Calculated properties

| Formula | Space group | Theory | Result |
|---|---|---|---|
| BaIn2Ge6As2 | P-3m1 | DFT (r2SCAN) | bulk modulus B0 58 GPa |
| Y2Zn2TaN5 | No. 11 | DFT (r2SCAN) | average volume per atom 13.6 Å^3/atom |
| Lu3CuO5 | No. 11 | DFT (r2SCAN) | magnetization M 0.00 μ_B/atom |
| WSbO5 | I-4m2 | r²SCAN+rVV10 | average volume per atom 15.0 Å^3/atom |